Computed values

When Be3SeS2 (Cmc21) is calculated with HSE06 hybrid DFT, the volume is 15.2 A^3/atom.